Ga3AlPAs3 (R3m), +1.2% biaxial strain in the (11-20) plane
functional: r²SCAN+rVV10
elastic strain energy: 3.356 meV per atom
average in-plane stress (σxx + σyy)/2 (tensile > 0): 2.012 GPa

CsAcF4 (P4/mmm), +2% uniaxial strain along [001]
functional: rSCAN
elastic strain energy: 1.370 meV per atom
uniaxial stress σ (positive in tension): 1.327 GPa

ordered Ga0.75Al0.25N (P3m1), +1.2% biaxial strain in the (0001) plane
functional: DFT (PBEsol)
elastic strain energy: 4.140 meV per atom
average in-plane stress (σxx + σyy)/2 (tensile > 0): 4.985 GPa

wurtzite zinc selenide, +1% biaxial strain in the (11-20) plane
functional: DFT (r2SCAN)
elastic strain energy: 1.596 meV per atom
average in-plane stress (σxx + σyy)/2 (tensile > 0): 1.221 GPa

BaAg2SnS4 (I222), -3.6% uniaxial strain along [010], other dimensions held
functional: DFT (PBEsol)
elastic strain energy: 5.727 meV per atom
uniaxial stress σ (positive in tension): -2.260 GPa

ZnInAsSe (R3m), -0.5% biaxial strain in the (0001) plane
functional: PBEsol+D3
elastic strain energy: 0.475 meV per atom
average in-plane stress (σxx + σyy)/2 (tensile > 0): -0.613 GPa

argutite (germanium dioxide), +4.5% shear strain between [001] and [110]
functional: rigid-ion Morse (force field)
elastic strain energy: 10.08 meV per atom
shear stress component: 7.652 GPa

zincblende cadmium selenide, +1.5% uniaxial strain along [110]
functional: DFT (r2SCAN)
elastic strain energy: 0.866 meV per atom
uniaxial stress σ (positive in tension): 0.640 GPa

Mg3Zn2S3Se2 (R3m), -1.5% uniaxial strain along [1-100]
functional: SevenNet-0 (machine-learned potential)
elastic strain energy: 1.011 meV per atom
uniaxial stress σ (positive in tension): -0.915 GPa

bct silicon (I4/mmm), -0.75% uniaxial strain along [001]
functional: SCC-DFTB (tight binding)
elastic strain energy: 0.579 meV per atom
uniaxial stress σ (positive in tension): -1.150 GPa

Al4P2AsSb (Amm2), -1.5% biaxial strain in the (001) plane
functional: N12
elastic strain energy: 4.289 meV per atom
average in-plane stress (σxx + σyy)/2 (tensile > 0): -1.866 GPa

ordered Mg0.75Zn0.25O (Cmmm), -2% biaxial strain in the (001) plane
functional: DFT (LDA)
elastic strain energy: 9.248 meV per atom
average in-plane stress (σxx + σyy)/2 (tensile > 0): -8.264 GPa

LaIrH6 (R-3m), -1.2% biaxial strain in the (11-20) plane
functional: vdW-DF3-opt1
elastic strain energy: 1.341 meV per atom
average in-plane stress (σxx + σyy)/2 (tensile > 0): -1.948 GPa

aluminum nitride (AlN) (P42/mnm), -2% biaxial strain in the (110) plane
functional: PET-MAD-S 1.6+D3(BJ) (machine-learned potential)
elastic strain energy: 12.59 meV per atom
average in-plane stress (σxx + σyy)/2 (tensile > 0): -9.680 GPa

magnesium metastannate (MgSnO3) (P21/m), -0.8% uniaxial strain along [010]
functional: DFT (PBEsol)
elastic strain energy: 0.548 meV per atom
uniaxial stress σ (positive in tension): -1.673 GPa

ordered Ga0.5Al0.5P (I-42d), +3% biaxial strain in the (001) plane, other dimensions held
functional: DFT (r2SCAN)
elastic strain energy: 21.59 meV per atom
average in-plane stress (σxx + σyy)/2 (tensile > 0): 5.410 GPa